Computed values

We ran PET-OMAD-S (machine-learned potential) on ordered Sn0.5Si0.5Ge2N4 (space group No. 6) and found that its E_form is -0.25 eV per atom.